When Mn2AuNiSb2 (P-62m) is calculated with SCAN, the density of states within about 0.4 eV of the Fermi level is 0.392 states/eV per atom, the spin polarisation near the Fermi level is 7.75 % and the largest spin moment on one atom is 4.195 μB.